{"formula": "BiGeTe2", "sg": "R-3m", "xc": "r2SCAN+rVV10", "calculated VBM–CBM gap [eV]": 0.00}
{"formula": "Mg3Ga3N5", "sg": "P2_1/c", "xc": "the Wannier-Mott model (on r2SCAN's masses and permittivity)", "Wannier-Mott exciton binding energy [eV]": 0.075, "Wannier exciton Bohr radius a_X [Å]": 18.5}
{"formula": "Mg4VO5", "sg": "I4/mmm", "case": "temperature: 300", "xc": "Boltzmann equation in PET-OMat, on a structure that the potential relaxed and DFT didn't", "orientationally averaged κ_ph at T = 300 K from the BTE with MLIP force constants [W/m·K]": 22.05, "maximum directional lattice thermal conductivity κ_lat at T = 300 K (BTE with MLIP force constants) [W/m·K]": 24.73, "lattice contribution to the thermal conductivity at 300 K, minimized over direction (Boltzmann equation, ML interatomic potential) [W/m·K]": 16.69, "max/min LTC anisotropy at 300 K (MLIP-BTE)": 1.48, "average isotopically pure lattice thermal conductivity at 300 K (BTE, machine-learning potential) [W/m·K]": 23.08, "average fractional linewidth Γ/ω at T = 300 K from the phonon BTE with an ML potential [%]": 1.10}
{"formula": "VB2O5", "sg": "C2", "xc": "r2SCAN+U", "shear modulus [GPa]": 44.9, "elastic modulus [GPa]": 114}
{"formula": "FeBe4B", "sg": "R3m", "xc": "DFT (LDA)", "heat of formation [eV/atom]": -0.18}
{"formula": "ScC", "sg": "Pmmn", "xc": "DFT-r2SCAN", "largest atomic magnetic moment [μB]": 0.04, "magnetic polarization J [T]": 0.03, "absolute DOS spin polarization at E_F [%]": 2}
{"formula": "CuHgTeBr", "sg": "Pmma", "xc": "HSE06+D3", "calculated VBM–CBM gap [eV]": 1.97}
{"formula": "Ba4Sr4PbFe4Hf2O16Br6", "sg": "P2/m", "xc": "r2SCAN+U", "volume per atom [Å³ per atom]": 18.5}
{"formula": "Ti5V2O13", "sg": "P-1", "xc": "r2SCAN+U", "remark": "the magnetic order is undecided", "largest atomic magnetic moment [μB]": 1.45, "magnetic polarization J [T]": 0.22, "FM stabilisation energy against the most favourable competing order [meV per magnetic atom]": 0.0}
{"formula": "La2Si7C5N4F2", "sg": "Cmc2_1", "xc": "DFT-r2SCAN", "volume per atom [Å³ per atom]": 11.6}
{"formula": "SrNiH3", "sg": "P6_3/mmc", "xc": "DFT-r2SCAN", "volume per atom [Å³ per atom]": 11.0}
{"formula": "Ca2RuC6", "sg": "R-3m", "xc": "DFT-HSE06", "calculated VBM–CBM gap [eV]": 1.37}
{"formula": "Sr2LaY2Se4I2", "sg": "R-3m", "xc": "r2SCAN+rVV10, from the optical spectrum", "Drude plasma frequency [eV]": 2.77}
{"formula": "Li3Hf2Zr2Ni4In3Pb", "sg": "Cm", "case": "temperature: 300", "xc": "DFT-r2SCAN", "largest principal value of the r2SCAN BTE lattice thermal conductivity tensor at 300 K [W/m·K]": 5.70, "direction-averaged phonon thermal conductivity of the isotopically pure crystal at 300 K from the Boltzmann transport equation with r2SCAN [W/m·K]": 5.42, "4-phonon to total scattering rate ratio for heat-carrying modes (phonon BTE, r2SCAN, 300 K) [%]": 3.4, "r2SCAN BTE mean free path Λ_50 at 50% thermal conductivity accumulation at 300 K [nm]": 73.4, "κ_L along a at 300 K (BTE, r2SCAN) [W/m·K]": 5.31, "κ_L along b at 300 K (r2SCAN, phonon BTE) [W/m·K]": 5.70}
{"formula": "MgHfAgB3", "sg": "R-3m", "xc": "DFT-r2SCAN", "volumetric mass density [g cm⁻³]": 7.92, "E_compound − E_competing phases [meV per atom]": 50, "E_coh [eV/atom]": 5.50, "density of states at the Fermi energy [per eV per atom]": 0.12}
{"formula": "Zn3BeSi2O8", "sg": "R3", "xc": "DFT-r2SCAN", "heat of formation [eV/atom]": -2.43}